At the r²SCAN level, Sc2AuAl (Amm2) shows a DOS at E_F with SOC of 0.59 per eV per atom.
According to r²SCAN, Ca3CoGa3 (C2/m) has an electronic DOS at the Fermi energy of 0.50 per eV per atom.
According to r²SCAN, Bi7O21TaTi4 (C2) has a m*_h,∥c of 3.0 m₀ and a m_h* (∥ b) of 3.6 m₀.
At the r²SCAN level, RbHgGaF6 (P312) shows an electron band mass of 0.81 m₀.
According to r²SCAN, CoGa5Sr (P4/mmm) has an unscreened intraband plasma energy of 4.62 eV, a minimum unscreened plasma energy over polarizations of 3.94 eV, a lowest plasmon energy of 14.04 eV, a negative of the ratio of the real to the imaginary part of the permittivity at 633 nm of 0.14, an absorptance averaged over the solar spectrum in the opaque limit of 36 % and a luminous transmittance of a 10 nm thick film of 14 %.
At the r²SCAN+rVV10 level, C9H27Si3Sn (R32) shows an average QTAIM charge of Sn of -0.03 e, an average QTAIM charge of Si of 2.18 e, an average QTAIM charge of C of -0.77 e and an average QTAIM charge of H of 0.01 e.
At the r²SCAN level, Cu6GaZn (P-6m2) shows a heat of formation of -0.09 eV per atom.
At the r²SCAN level, Ca2RhPtP2 (Pmc21) shows an imaginary part of the dielectric constant due to interband transitions at 3 eV of 9.3 and an imaginary part of the dielectric constant due to interband transitions at 5 eV of 5.7.
According to r²SCAN, Ag3AuSr4 (Pmm2) has a Drude plasma frequency of 4.15 eV, a r.m.s. Fermi speed of 5.72 ×10⁵ m/s, a figure of merit ρ_0λ of 18.1 ×10⁻¹⁶ Ω m², a minimum plasma energy ħω_p of 3.48 eV, a largest principal plasma frequency of 4.88 eV and a resistivity scaling figure of merit ρλ for the best axis of 13.8 ×10⁻¹⁶ Ω m².
According to r²SCAN, NbVW2 (Immm) has an electron occupation of the 4d subshell per niobium atom of 4.3, a centre of gravity of the occupied Nb 4d states with respect to the Fermi energy of -2.07 eV, an electron occupation of the 3d subshell per vanadium atom of 3.9, a centre of gravity of the occupied V 3d states with respect to the Fermi energy of -1.38 eV, an electron occupation of the 5d subshell per tungsten atom of 5.0 and a centre of gravity of the occupied W 5d states with respect to the Fermi energy of -2.31 eV.
At the r²SCAN level, PdSe4Ti2 (C2/m) shows a heat of formation of -1.10 eV per atom.
According to r²SCAN+rVV10, AgCu2TeSe4 (I-42m) has an unscreened intraband plasma energy of 2.04 eV, a minimum unscreened plasma energy over polarizations of 1.98 eV, a lowest plasmon energy of 16.43 eV, an absorptance averaged over the solar spectrum in the opaque limit of 58 %, a luminous transmittance of a 10 nm thick film of 37 % and a width of the hyperbolic region of 0.00 eV.
According to r²SCAN, F7Rb3Ti (P4/mbm) has a bulk modulus B of 29 GPa.
At the r²SCAN level, AgGaSc (P6_3/mmc) shows an average Bader volume per Sc atom of 11.9 Å^3, an average Bader volume per Ag atom of 23.1 Å^3 and an average Bader volume per Ga atom of 20.1 Å^3.
At the r²SCAN level, La8FeAg2 (C2/m) shows an average Bader volume per La atom of 30.4 Å^3, an average Bader volume per Fe atom of 31.7 Å^3 and an average Bader volume per Ag atom of 34.1 Å^3.
According to r²SCAN, Ir4P3TiY2 (P-4m2) has a NN Ir–P separation of 2.30 Å, a NN Ti–Ir separation of 2.48 Å and a NN Y–P separation of 3.00 Å.
At the r²SCAN level, CFrNO (Ima2) shows a m_e* along b of 0.45 m₀, a m_e* along c of 0.46 m₀ and a conduction-band effective mass along a of 0.55 m₀.
According to r²SCAN, CoNiPtTa (Pmmm) has a NN Ni–Pt separation of 2.61 Å and a NN Ta–Co separation of 2.61 Å.
At the r²SCAN level, Os3U (Pm-3m) shows an average Bader volume per U atom of 15.6 Å^3 and an average Bader volume per Os atom of 16.2 Å^3.
At the r²SCAN level, zeolite SSZ-24 (SiO2) (P6/mcc) shows a NN Si–O separation of 1.60 Å.
At the r²SCAN level, MoRh2Zn (P4/mmm) shows a stiffness coefficient c11 of 418 GPa, a stiffness coefficient c12 of 122 GPa, a stiffness coefficient c13 of 182 GPa, a stiffness coefficient c33 of 299 GPa, a stiffness coefficient c44 of 143 GPa and a stiffness coefficient c66 of 91.9 GPa.
According to r²SCAN, Ba2InSn3 (Fmmm) has a NN In–Sn separation of 2.82 Å and a NN Ba–Sn separation of 3.68 Å.
According to r²SCAN, AgCuIn2 (Amm2) has a Cu 3d PDOS at E_F (states/eV/Cu atom) of 0.076, an Ag 4d PDOS at E_F (states/eV/Ag atom) of 0.046, an In 5s PDOS at E_F (states/eV/In atom) of 0.11 and an In 5p PDOS at E_F (states/eV/In atom) of 0.34.
According to r²SCAN, LaRhSi3 (I4mm) has a G of 65.8 GPa, a Young's modulus of 167 GPa, a Poisson coefficient of 0.27, a density ρ of 6.01 g cm⁻³, a bulk modulus of 121 GPa and a universal elastic anisotropy index of 0.03.